First-principles data

1. Y2ScInN4 (R-3m): DFT (LDA) hole mass (harmonic mean over directions) 0.551 m_e, shear modulus (Hill average) 114.5 GPa, Young's modulus (Hill average) 287.0 GPa, elastic constant C11 367.7 GPa, elastic constant C12 115.5 GPa
2. Ba2Sr2HfZr3O12 (P-1): DFT (PBE) (remark: doubtful) hole mass (harmonic mean over directions) 2.103 m_e
3. In4AlP5 (R3m, no. 160): DFT (LDA) hole mass (harmonic mean over directions) 0.148 m_e
4. BiSb5Te9 (Cm): PBE+D3(BJ) (remark: doubtful: the gap is so narrow that the bands may be inverted) hole mass (harmonic mean over directions) 0.084 m_e